First-principles data

## MnAlSi in P4/nmm, (0 0 1) surface, thickness t = 17.1 Å
r²SCAN results
magnetic moment per atom: 0.75 Bohr magnetons per atom

## Ni6SbTe2 in I4mm, (1 0 0) surface, thickness t = 7.5 Å
HSE results
density of states N(E) averaged over approximately E_F ± 0.2 eV: 0.484 states/eV per atom

## FeB4 in Pnnm
GGA-PBEsol results
density of states N(E) averaged over approximately E_F ± 0.4 eV: 0.356 states/eV per atom

## SrScHfPt2, (100)-oriented film, around 9 angstroms thick, outermost platinum swapped out for gold
HSE results
calculated energy gap: 0.00 eV

## CaCuBi, (110)-oriented film, ~9 Å thick
GGA-PBEsol results
density of states N(E) averaged over approximately E_F ± 0.2 eV: 0.135 states/eV per atom

## CrPd5Te in P4/mmm, substitutional S on the Te site, 1 in every 4 substituted
GGA-PBEsol results
remark: not the ground state
ΔE_sub: 0.55 eV

## ScZrSe3 in P-6c2
LDA results
remark: doubtful: it includes the strain energy of another functional's geometry
formation energy from the elements: -1.56 eV/atom

## SrNi3Al2 in P6/mmm, substitutional Zn on the Al site, 1 in every 12 substituted
HSE results
density of states N(E) averaged over approximately E_F ± 0.4 eV: 0.280 states/eV per atom

## HfGeO4 in P4/nbm, (100) surface, 10.2 Å film
r2SCAN+D3(BJ)-ATM results
surface energy: 1.28 J m⁻²

## MnIr7 in I4/mmm, substitutional Mo on the Mn site, 1 in every 4 substituted
r2SCAN+rVV10 results
density of states N(E) averaged over approximately E_F ± 0.4 eV: 0.800 states/eV per atom
spin polarisation in the vicinity of the Fermi level: 3.85 %
net magnetic moment of the simulation cell (spin only): 3.905 Bohr magnetons
highest spin moment of any atom: 3.760 Bohr magnetons

## IrNi5CuAu in Immm
GGA-PBEsol results
remark: doubtful
density of states N(E) averaged over approximately E_F ± 0.4 eV: 1.542 states/eV per atom
spin polarisation in the vicinity of the Fermi level: -18.26 %
highest spin moment of any atom: 0.295 Bohr magnetons

## TaCrGe in P-62m, (10-10) surface, thickness t = 17.4 Å
GGA-PBEsol results
density of states N(E) averaged over approximately E_F ± 0.2 eV: 0.588 states/eV per atom
spin polarisation in the vicinity of the Fermi level: -6.66 %
highest spin moment of any atom: 1.917 Bohr magnetons